Simulation summary

| Compound | System | Functional | Remark | Theoretical bandgap energy (counting any defect levels) [eV] |
|---|---|---|---|---|
| wurtzite GaN with Li on 8.33% of the cation sites and Ta on 8.33% of the cation sites | stress-free, one quasi-random Ga40Li4Ta4N48 cell | HSE06 on r²SCAN+rVV10 geometries | this method missed its lab check | 2.1 |
| zinc blende AlN co-doped with 8.33% Li and 16.7% Si on the cation sites | fully relaxed, single Al₃₆Si₈Li₄N₄₈ SQS | LDA | the same calculation in HSE06 missed its lab check | 0.8 |